When AlCp adsorbed on Al-terminated RuAl(100) is calculated with rev-vdW-DF2, the change in zero-point energy upon adsorption is 0.02 eV, the adsorbate net charge from Bader charge analysis is -0.13 e, the work-function difference between the surface with and without the adsorbate, one adsorbate per 1.07 nm² is -0.48 eV and the highest adsorbate normal-mode frequency (harmonic approximation) is 3153 cm-1.

We ran rev-vdW-DF2 on SiO/Ru(0001) and found that its change in zero-point energy upon adsorption is 0.05 eV, its adsorbate net charge from Bader charge analysis is -0.05 e, its work-function difference between the surface with and without the adsorbate, one adsorbate per 1.02 nm² is 0.06 eV and its highest adsorbate normal-mode frequency (harmonic approximation) is 861 cm-1.